1. WO3 (Pm-3m): GGA-PBE energy relative to the Pbcm structure 31.93 meV/atom